When tricarbonyl(trimethylenemethane)ruthenium adsorbed on a full inhibitor layer of aniline (bound by aniline → C6H6N* + H*; 1.7 per nm²), less one molecule per cell, on HfO<sub>2</sub> (amorphous, bare surface) (A = 1.19 nm², P = 10 Pa) is calculated with transition-state theory on r2SCAN+rVV10 (remark: not checked against measurements; one patch of a glass that a learned potential made; the reference layer relaxed to a lower form; with estimated vibrations), the log10 of the equilibrium fractional coverage by the intact molecule at 250 °C, ignoring reactions is -3.4. We ran transition-state theory on r2SCAN+rVV10 on bis(tert-butylimido)bis(dimethylamido)molybdenum adsorbed on a full inhibitor layer of aniline (bound by aniline → C6H6N* + ½ H2; 2.7 per nm²), less one molecule per cell, on bare W(110) surface (A = 1.48 nm², P = 10 Pa) (remark: not checked against measurements; with estimated vibrations) and found that its log10 of the equilibrium fractional coverage by the intact molecule at 250 °C, ignoring reactions is -4.7. We ran transition-state theory on r2SCAN+rVV10 on H2 adsorbed on a full inhibitor layer of butyltrihydroxysilane (bound by Si(nBu)(OH)3 → SiC4H11O3* + H*; 2.8 per nm²) on amorphous SiO<sub>2</sub> with a methylated surface, used as a model of SiOCH, having 2.8 Si-CH<sub>3</sub> and 1.4 OH per square nanometer (A = 1.45 nm², P = 10 Pa) (remark: this method missed its lab check on layers' densities and losses; one patch of a glass that a learned potential made; the slab may have a lower form) and found that its log10 of the equilibrium fractional coverage by the intact molecule at 250 °C, ignoring reactions is -7.1. When Mo(CO)6 adsorbed on a full inhibitor layer of trimethoxy(propyl)silane (bound by Si(nPr)(OMe)3 → SiC5H13O2* + CH3O*; 1.7 per nm²) on bare (100) face of TiN (A = 1.78 nm², P = 10 Pa) is calculated with transition-state theory on rev-vdW-DF2//r2SCAN+rVV10 (remark: not checked against measurements; with estimated vibrations), the log10 of the equilibrium fractional coverage by the intact molecule at 250 °C, ignoring reactions is -10.8.